Computed values

r2SCAN meta-GGA run on Ag2ZnSnTe4 in I-42m finished: energy of formation = -0.3 eV/atom
r²SCAN+DMFT at 600 K with no U on the anions, paramagnetic, at long wavelengths run on SrTiV₃O₁₀ (strontium titanium vanadium oxide) in P1̄, double counting: following, bands: r2scan, kelvin: 600, wavelength: 633 finished: long-wave refractive index by DMFT = 2.369
isotropic Eliashberg theory in r²SCAN run on BaIn₂Ge₂ (barium indium germanide) in P3̄m1 finished: superconducting temperature by isotropic Eliashberg theory = 0.0 K
r2SCAN meta-GGA run on Mn₂Fe₅ intermetallic in P1̄ finished: energy of formation = 0.1 eV/atom
r2SCAN meta-GGA run on Ba₄ZnO (barium zinc oxide) in Cmcm finished: volume = 45 Å³/atom
r²SCAN+rVV10 run on Al₂GeSe in I4̄2d finished: density = 3.64 g/cm³, energy above competing phases = 20 meV/atom, cohesive energy = 3.99 eV/atom
r2SCAN meta-GGA run on AgCdGaTe₃ (silver cadmium gallium telluride) in Cm finished: lattice thermal conductivity in its best direction at 300 K by the Boltzmann equation in r2SCAN = 2.18 W/(m K)
HSE06 hybrid DFT run on Bi₃TaO₈ (bismuth tantalum oxide) in Pc finished: calculated least direct gap = 2.72 eV, calculated band gap with spin-orbit coupling = 2.36 eV
r²SCANh run on CaCdO₂ (calcium cadmium oxide) in P4/mmm finished: net moment = 0.0 μB/atom
r2SCAN meta-GGA run on Sr₂Cd₆In intermetallic in Cmcm finished: density = 6.89 g/cm³, energy above competing phases = 46 meV/atom, cohesive energy = 1.68 eV/atom, states at Fermi level = 0.37 per eV per atom
r2SCAN meta-GGA run on AgZn₂InTe₄ (silver zinc indium telluride) in I4̄, (102)-oriented surface finished: surface energy = 0.3 J/m2
r2SCAN meta-GGA run on Hf3PdC in Cmcm, (010) surface finished: surface energy = 2.0 J/m2
r²SCAN+rVV10, Reuss's bound at 300 K run on Ca₄Bi₃ intermetallic in I4̄3d finished: Reuss bulk modulus at 300 K by r2SCAN with dispersion forces = 36.3 GPa
r2SCAN meta-GGA run on Ni₆Zn₂C (nickel zinc carbide) in P4/mmm finished: width of the hyperbolic range of photon energy = 0.00 eV, chroma C* = 9, lightness L* = 81, redness a* = -3, yellowness b* = 9, least plasma energy over polarisations = 2.05 eV
r²SCAN+rVV10 run on SrGa₂P₂ (strontium gallium phosphide) in R3̄m finished: energy of formation = -0.8 eV/atom
HSE06 hybrid DFT run on TiSnO₄ (titanium tin oxide) in I4₁md finished: calculated band gap = 3.5 eV
a transistor's simulation (drift-diffusion, with an input set by hand) run on SbSe₂ in C2/m, carriers: holes, level: amset, length: 16, thickness: 5, oxide: 1, gates: 2, supply: 0.7, off: -8, permittivity: 11.1 (remark: with a chosen input) finished: on-current of the p-type transistor = 1053 μA/μm, subthreshold swing of the p-type transistor = 68 mV per decade, drain-induced barrier lowering of the p-type transistor = 46 mV/V
r2SCAN meta-GGA run on orthorhombic magnesium silicon nitride in Pna2₁ finished: lattice thermal conductivity in its best direction at 300 K by the Boltzmann equation in r2SCAN = 60.83 W/(m K)
r²SCAN+U+rVV10 run on CaTi(BO3)2 in R-3 finished: energy of formation = -3.1 eV/atom
r²SCAN+rVV10 run on Cu2C6N5H4Br in Cc finished: shear modulus = 18 GPa, Young's modulus = 47 GPa
r²SCAN, of the electrons alone, at long wavelengths run on Hf₃GeO₈ in I4̄2m finished: refractive index = 2.126, birefringence = 0.078
HSE06 hybrid DFT run on Zn2GaO2N in Cmc21 finished: calculated least direct gap = 2.36 eV, calculated band gap with spin-orbit coupling = 2.36 eV, density = 5.81 g/cm³, energy above competing phases = 5 meV/atom
r²SCAN+rVV10 run on Al₃Bi₂Te (aluminum bismuth telluride) in I4/mmm finished: volume = 25 Å³/atom
r2SCAN meta-GGA run on DyYFe₄ intermetallic in F4̄3m (remark: 4f moments left out) finished: net moment = 1.3 μB/atom